r2SCAN+U+rVV10 predicts that Ba3Fe2O5Br2 (I213) has a Wulff-shape surface energy Σγ_hkl A_hkl/ΣA_hkl of 0.77 J m⁻², a fractional area of the dominant set of symmetry-equivalent faces on the Wulff polyhedron of 58 %, an equilibrium morphology flatness of 1, a crystal elongation from the Wulff construction of 1, an equilibrium crystal shape (ECS) sphericity Ψ of 0.95 and a formation energy E_f of 5 nm NPs of -2.324 eV/atom.
DFT (r2SCAN) predicts that sodium tungstate (Na₂WO₄) (P1̄) has a Wulff-shape surface energy Σγ_hkl A_hkl/ΣA_hkl of 0.33 J m⁻², a fractional area of the dominant set of symmetry-equivalent faces on the Wulff polyhedron of 34 %, an equilibrium morphology flatness of 1.39, a crystal elongation from the Wulff construction of 1.04, an equilibrium crystal shape (ECS) sphericity Ψ of 0.88 and a formation energy E_f of 5 nm NPs of -2.264 eV/atom.
DFT (r2SCAN) gives BeHf5N3 (P3m1) a Wulff-shape surface energy Σγ_hkl A_hkl/ΣA_hkl of 1.93 J m⁻², a fractional area of the dominant set of symmetry-equivalent faces on the Wulff polyhedron of 77 %, an equilibrium morphology flatness of 1, a crystal elongation from the Wulff construction of 1.08, an equilibrium crystal shape (ECS) sphericity Ψ of 0.86 and a formation energy E_f of 5 nm NPs of -1.072 eV/atom.
DFT (r2SCAN) predicts that Sr₈O₇(O₂) (Pmma) has a Wulff-shape surface energy Σγ_hkl A_hkl/ΣA_hkl of 0.46 J m⁻², a fractional area of the dominant set of symmetry-equivalent faces on the Wulff polyhedron of 51 %, an equilibrium morphology flatness of 2.05, a crystal elongation from the Wulff construction of 1.02, an equilibrium crystal shape (ECS) sphericity Ψ of 0.76 and a formation energy E_f of 5 nm NPs of -2.723 eV/atom.
DFT (r2SCAN) gives lanthanum vanadate (LaVO₄) (I4₁/a) a Wulff-shape surface energy Σγ_hkl A_hkl/ΣA_hkl of 0.84 J m⁻², a fractional area of the dominant set of symmetry-equivalent faces on the Wulff polyhedron of 46 %, an equilibrium morphology flatness of 1.2, a crystal elongation from the Wulff construction of 1, an equilibrium crystal shape (ECS) sphericity Ψ of 0.94 and a formation energy E_f of 5 nm NPs of -3.178 eV/atom.
DFT (r2SCAN) gives tricopper silicide (Cu₃Si) (Pmmn) a Wulff-shape surface energy Σγ_hkl A_hkl/ΣA_hkl of 1.32 J m⁻², an equilibrium morphology flatness of 1.03, a crystal elongation from the Wulff construction of 1.08, an equilibrium crystal shape (ECS) sphericity Ψ of 0.94 and a formation energy E_f of 5 nm NPs of 0.058 eV/atom.
r2SCAN+rVV10 gives KAgIn2S4 (I-42m) (face: (0 0 1)) (remark: with most of the surface rearranged) a Wulff-shape surface energy Σγ_hkl A_hkl/ΣA_hkl of 0.31 J m⁻², a fractional area of the dominant set of symmetry-equivalent faces on the Wulff polyhedron of 58 %, an equilibrium morphology flatness of 1.27, a crystal elongation from the Wulff construction of 1, an equilibrium crystal shape (ECS) sphericity Ψ of 0.83 and a formation energy E_f of 5 nm NPs of -0.679 eV/atom.
DFT (r2SCAN) predicts that CsSrRu₃IrAs₄ (Pmm2) has a Wulff-shape surface energy Σγ_hkl A_hkl/ΣA_hkl of 0.67 J m⁻², a fractional area of the dominant set of symmetry-equivalent faces on the Wulff polyhedron of 59 %, an equilibrium morphology flatness of 3.25, a crystal elongation from the Wulff construction of 1.01, an equilibrium crystal shape (ECS) sphericity Ψ of 0.75 and a formation energy E_f of 5 nm NPs of -0.506 eV/atom.
r2SCAN+rVV10 gives BaMg₃CdTe₅ (P2₁3) (remark: with most of the surface rearranged) a Wulff-shape surface energy Σγ_hkl A_hkl/ΣA_hkl of 0.42 J m⁻², an equilibrium morphology flatness of 1, a crystal elongation from the Wulff construction of 1 and a formation energy E_f of 5 nm NPs of -0.974 eV/atom.
DFT (r2SCAN) predicts that Ta4O5 (Cmmm) has a Wulff-shape surface energy Σγ_hkl A_hkl/ΣA_hkl of 1.30 J m⁻², a fractional area of the dominant set of symmetry-equivalent faces on the Wulff polyhedron of 52 %, an equilibrium morphology flatness of 2.09, a crystal elongation from the Wulff construction of 1.23, an equilibrium crystal shape (ECS) sphericity Ψ of 0.80 and a formation energy E_f of 5 nm NPs of -2.232 eV/atom.
DFT (r2SCAN) gives GeO2 (I4/m) a Wulff-shape surface energy Σγ_hkl A_hkl/ΣA_hkl of 0.73 J m⁻², a fractional area of the dominant set of symmetry-equivalent faces on the Wulff polyhedron of 75 %, an equilibrium morphology flatness of 1, a crystal elongation from the Wulff construction of 2.08, an equilibrium crystal shape (ECS) sphericity Ψ of 0.81 and a formation energy E_f of 5 nm NPs of -1.675 eV/atom.
DFT (r2SCAN) gives Ti₃₁S₃₂ (Cm) a Wulff-shape surface energy Σγ_hkl A_hkl/ΣA_hkl of 1.03 J m⁻², a fractional area of the dominant set of symmetry-equivalent faces on the Wulff polyhedron of 55 %, an equilibrium morphology flatness of 2.08, a crystal elongation from the Wulff construction of 1.19, an equilibrium crystal shape (ECS) sphericity Ψ of 0.78 and a formation energy E_f of 5 nm NPs of -1.486 eV/atom.